DFT results

Crystal; Space group; Functional; Remark; ΔHf [eV atom⁻¹]
TiNbNi2Zn2; P-3m1; GGA-PBEsol; -; -0.3
ZrWS4; P2/m; r²SCAN+D3(BJ); -; -1.2
W2CoCu; Pmm2; AM05; -; 0.2
Mg2SiGeSe6; R3; r²SCAN; -; -0.6
Ta3W5; I-4m2; r²SCAN+SOC; -; -0.1
Rh2Co4AlGa5; I4/mmm; optB86b-vdW; doubtful: it includes the strain energy of another functional's geometry; -0.5
InPO2S2; P1; SevenNet-0 (machine-learned potential); -; -1.2
ZnSc2Zr; P4/mmm; PET-MAD-S 1.6 (machine-learned potential); -; -0.2
CaZnTe2; P-31m; AM05; -; -0.8
Ga2AsSb; R-3m; LDA; -; 0.0
Ge4Sn; R3m; r²SCAN; -; 0.1
Ag5Cu; P4/mmm; PET-OMat-S (machine-learned potential); -; 0.0